Computed values

HSE06 predicts that a neutral missing tin atom (site 2 of 2) in ScPt12Sn3 (P4/mmm, No. 123) (32-atom simulation cell, with respect to the elemental phases) (remark: doubtful: it includes the strain energy of another functional's geometry) has an E_f of 3.27 eV. SevenNet-0 (machine-learned potential) gives a neutral Ni vacancy in NiAuIn4 (P4/mmm) (24-atom cell, from the pure elements) an E_f of 0.64 eV. HSE06 predicts that a neutral fluorine self-interstitial in Hg3S2F2 (I213, No. 199) (28-atom simulation cell, with respect to the elemental phases) has an E_f of -0.02 eV. r2SCAN+D4+SOC gives a neutral selenium-on-tellurium antisite in ordered KLiSe0.5Te0.5 (P4mm, No. 99) (48-atom simulation cell, with respect to the elemental phases) (remark: doubtful: it includes the strain energy of another functional's geometry) an E_f of -0.47 eV. PET-OMat-S (machine-learned potential) predicts that a neutral missing magnesium atom (site 5 of 5) in Mg15Sb (P-6m2, No. 187) (48-atom simulation cell, Sb-rich chemical potentials) has an E_f of 0.57 eV. optB88-vdW gives a neutral missing chlorine atom (site 1 of 3) in TaCl4 (tantalum(IV) chloride) (C2/m, No. 12) (40-atom simulation cell, Cl-rich chemical potentials) (remark: doubtful: it includes the strain energy of another functional's geometry) an E_f of 4.21 eV. SevenNet-0+D3(BJ) (machine-learned potential) predicts that a neutral hafnium-on-scandium antisite in LuScHfO5 (Cmc21, No. 36) (32-atom simulation cell, with respect to the elemental phases) has an E_f of 0.73 eV. BEEF-vdW gives a neutral Ag vacancy in MgY3Ag4 (P4/mmm) (32-atom cell, from the pure elements) (remark: doubtful: it includes the strain energy of another functional's geometry) an E_f of 1.20 eV. vdW-DF3-opt2 predicts that a neutral copper interstitial defect in ordered In0.8Al0.2P0.2Sb0.8 (Cm, No. 8) (30-atom simulation cell, with respect to the elemental phases) (remark: doubtful: it includes the strain energy of another functional's geometry) has an E_f of 1.42 eV. PBEsol gives a neutral missing germanium atom in Cu2GeSTe2 (Cm, No. 8) (30-atom simulation cell, with respect to the elemental phases) an E_f of 1.06 eV. rVV10 predicts that a neutral missing sulfur atom (site 4 of 4) in ordered Hf0.5Zr0.5NbS4 (C2/m, No. 12) (24-atom simulation cell, with respect to the elemental phases) has an E_f of 3.77 eV. HSE06 predicts that a neutral missing oxygen atom (3-fold site) in Sc6NbO12 (R-3, No. 148) (38-atom simulation cell, with respect to the elemental phases) (remark: doubtful: it includes the strain energy of another functional's geometry) has an E_f of -2.81 eV. PBEsol gives a neutral Pd vacancy in Sc3RhPd2Ga3 (P-62m) (27-atom cell, from the pure elements) an E_f of 2.29 eV. PET-OMat-S (machine-learned potential) predicts that a neutral missing molybdenum atom in Ti3Mo2Co (P4/mmm, No. 123) (24-atom simulation cell, with respect to the elemental phases) has an E_f of 1.76 eV. PBEsol predicts that a neutral zirconium-on-hafnium antisite in HfZr2TaN4 (P-6m2, No. 187) (32-atom simulation cell, with respect to the elemental phases) has an E_f of -0.04 eV. optB88-vdW predicts that a neutral missing germanium atom (site 2 of 7) in SnGe11 (Pmm2, No. 25) (24-atom simulation cell, Ge-rich chemical potentials) (remark: doubtful: it includes the strain energy of another functional's geometry) has an E_f of 0.93 eV. LDA gives a neutral silicon self-interstitial in Hf4SiN3 (P63/mmc, No. 194) (48-atom simulation cell, with respect to the elemental phases) (remark: doubtful: it includes the strain energy of another functional's geometry) an E_f of 0.60 eV. r²SCAN predicts that a neutral missing aluminum atom in GaAlBN3 (Cc, No. 9) (36-atom simulation cell, with respect to the elemental phases) has an E_f of 8.10 eV. TM predicts that a neutral aluminum self-interstitial in In2AlSb3 (Pmmn, No. 59) (24-atom simulation cell, with respect to the elemental phases) (remark: doubtful: it includes the strain energy of another functional's geometry) has an E_f of 0.91 eV. PBEsol predicts that a neutral silver-on-magnesium antisite (site 2 of 2) in Mg3AgIn12 (P4/mmm, No. 123) (32-atom simulation cell, with respect to the elemental phases) has an E_f of 0.49 eV. PET-OMat-S (machine-learned potential) gives a neutral missing antimony atom in La10In3Sb3 (P-62m, No. 189) (32-atom simulation cell, with respect to the elemental phases) an E_f of 3.50 eV. rev-vdW-DF2 predicts that a neutral missing mercury atom (site 1 of 2) in CdHg2Zn3S6 (P3m1, No. 156) (48-atom simulation cell, with respect to the elemental phases) (remark: doubtful: it includes the strain energy of another functional's geometry) has an E_f of 1.55 eV. r²SCAN predicts that a neutral carbon interstitial defect in HfNiZn11 (P-1, No. 2) (26-atom simulation cell, with respect to the elemental phases) has an E_f of 1.65 eV. r2SCAN+D3(BJ) predicts that a neutral O vacancy in Ba2La4Sb3O2 (I4/mmm) (33-atom cell, from the pure elements) has an E_f of 6.81 eV. PBEsol predicts that a neutral missing barium atom in Ba6AgN (R-3, No. 148) (32-atom simulation cell, with respect to the elemental phases) has an E_f of 0.79 eV. HSE06 predicts that a neutral Fe vacancy in Mg2FeO4 (I41/amd) (28-atom cell, from the pure elements) (remark: doubtful: it includes the strain energy of another functional's geometry) has an E_f of 9.40 eV. r²SCAN predicts that a neutral missing selenium atom (4-fold site) in La2Se3 (dilanthanum triselenide) (P21/m, No. 11) (30-atom simulation cell, Se-rich chemical potentials) has an E_f of 3.32 eV. r2SCAN-L gives a neutral tantalum-on-scandium antisite in ScTaO4 (scandium orthotantalate) (P2/m, No. 10) (24-atom simulation cell, with respect to the elemental phases) (remark: doubtful: it includes the strain energy of another functional's geometry) an E_f of 4.31 eV. PBEsol gives a neutral Ru-on-Sc antisite (next to 1 Ga, 7 Ru and 6 Sc) in Sc4Ru3Ga (R-3m) (32-atom cell, from the pure elements) an E_f of 2.14 eV. HSE06 gives a neutral aluminum-on-lanthanum antisite in LaPtAlSi2 (I4mm, No. 107) (45-atom simulation cell, with respect to the elemental phases) (remark: doubtful: it includes the strain energy of another functional's geometry) an E_f of 4.76 eV. rVV10 gives a neutral missing niobium atom (site 1 of 2) in PtTiNb2S8 (P3m1, No. 156) (36-atom simulation cell, with respect to the elemental phases) an E_f of 4.67 eV. r2SCAN+D3(BJ) gives a neutral missing sulfur atom (3-fold site) in AlPS4 (aluminium thiophosphate) (C2/m, No. 12) (48-atom simulation cell, with respect to the elemental phases) an E_f of 1.56 eV.